Simulation summary

Sc5O7 in C2/m was studied in r2SCAN meta-GGA, where its smallest principal plasma frequency ħω_p equals 1.33 eV, its Ep,mid/Ep,max of the three principal plasma energies equals 0.49, its flat-surface solar absorptance equals 75 %, its T_vis (daylight, 10 nm thick film) equals 93 %, its LSPR quality factor −ε′/ε″ (λ = 633 nm) equals 0.00 and its reflectance (633 nm) equals 8 %.